Computed values

crystal; space group; functional; result
Nb9IrS20; P-1; r²SCAN+rVV10; "Ir 5d orbital occupancy per atom 7.4; Ir 5d-band center vs. EF (occupied states) -3.81 eV; Nb 4d orbital occupancy per atom 4.0; S 3p orbital occupancy per atom 4.4; S 3p-band center vs. EF (occupied states) -3.65 eV"
C7H11NO3S; Cc; r²SCAN+rVV10; "density-of-states mass of conduction electrons 1.7 m₀; 300 K effective density of conduction-band states NC 5.7e+19 cm⁻³; energy distance from the lowest conduction band to the next 0.17 eV; valence-band hole effective mass 5.8 m₀; hole DOS mass mdh 9.1 m₀; valence band effective density of states Nv at room temperature 6.9e+20 cm⁻³"
PbReO4I; Pmn21; r2SCAN; "minimum Re–O interatomic distance 1.71 Å; minimum Pb–O interatomic distance 2.51 Å; minimum Pb–I interatomic distance 3.16 Å"
Mg3V4P6O24; P-1; r²SCAN+U; "elastic stiffness C11 309 GPa; elastic stiffness C12 70.3 GPa; elastic stiffness C13 69.1 GPa; elastic stiffness C22 218 GPa; elastic stiffness C23 99.0 GPa; elastic stiffness C33 193 GPa"
VCeKS4; P2_1/m; r²SCAN+rVV10; "resistivity × MFP, worst axis 438 ×10⁻¹⁶ Ω m²; spin polarization of the current 100 %"
PaBaRbSe4; I4mm; r²SCAN+rVV10 shifted to the HSE06 gap; "RI at 589 nm (polarization ⊥ c) 2.83; index of refraction along c at a wavelength of 589 nm 2.74"
La2Cu4GaSi3; P-4m2; r2SCAN; "shear modulus μ 63.9 GPa; Young's modulus (Y) 160 GPa; Poisson's ratio 0.25; density 6.59 g cm⁻³; bulk modulus 108 GPa; universal anisotropy factor AU 0.50"
CsAsS; C2/m; r²SCAN+rVV10; mean atomic volume 32.4 Å^3/atom